First-principles data

tetragonal silver gallium sulfide, (110) surface plane, t_film = 8.0 Å / GGA-PBEsol / ionization energy: 5.97 eV
cubic boron arsenide [F-43m], (110) surface plane, t_film = 5.1 Å / PET-MAD-S 1.6 (machine-learned potential) / surface energy: 1.60 J/m2
SrZrBi2 [R-3m] / GGA-PBEsol / energy of formation: -0.62 eV/atom
MoAlB MAB phase [Cmcm] / GGA-PBEsol / density of states within about 0.4 eV of the Fermi level: 0.223 states/eV per atom